Formula & Space group & Theory & d$_{min}$(Mg–first shell) [angstrom] & Longest Mg–neighbour distance in the first coordination sphere [angstrom] \\
\hline
MgZn$_7$Te$_8$ & No. 6 & DFT (PBEsol) & 2.727 & 2.764 \\
CaMgH$_4$ & No. 11 & DFT (PBE) & 1.907 & 2.204 \\